Computed values

LAK on r²SCAN geometries run on amorphous InGaZnO4, Zn atom (bonded to 4 O; 3.66 Å from the defect) at an O vacancy (charge 0; the missing O was bonded to 2 Ga and 1 Zn; nearest metals In at 2.1 Å, Zn at 2.1 Å, Ga at 2.2 Å, Ga at 2.9 Å and In at 3.2 Å) (remark: such values missed their lab check; a learned potential made the glass) finished: C_Q (e²qQ/h) of ⁶⁷Zn = 20.2 MHz